a bilayer of α-In2Se3-type In2Te3 (fourfold side down) sliding from AbBcA BaAcB to AbBcA CbBaC stacking, sites lettered from the bottom, anions in capitals by rev-vdW-DF2 (remark: not checked against measurements; rough, as the gap is nearly or fully closed; a layer's own planes slip at some shifts, so it may keep its form only by symmetry; sensitive to the choice of valence shells; a change to the β form may be easier than sliding) => sliding barrier (out of AbBcA CbBaC stacking) 30.77 meV per unit cell, sliding barrier per area (out of AbBcA CbBaC stacking) 1.880 meV/Å², sliding barrier (out of AbBcA BaAcB stacking) 26.32 meV per unit cell